{"compound": "TaWS2Se2", "space_group": "C2/m, #12", "method": "DFT (LDA)", "density of states within about 0.2 eV of the Fermi level [states/eV per atom]": 0.497}
{"compound": "TaP", "space_group": "I41md", "system": "-1.5% uniaxial strain along [100]", "method": "DFT (PBEsol)", "energy relative to the unstrained cell [meV/atom]": 2.934, "uniaxial stress, positive in tension [GPa]": -4.072}
{"compound": "HgZn3S3Te", "space_group": "Cm, #8", "method": "SevenNet-l3i5 (machine-learned potential)", "volume [Å³ per atom]": 24}
{"compound": "rutile GeO2", "space_group": "P42/mnm", "system": "-4.5% uniaxial strain along [001]", "method": "HSE06@PBE", "theoretical smallest direct gap [eV]": 3.739, "expt.": "unstrained GeO2 (rutile, P42/mnm): optical gap 5.35 eV (direct-allowed transition)"}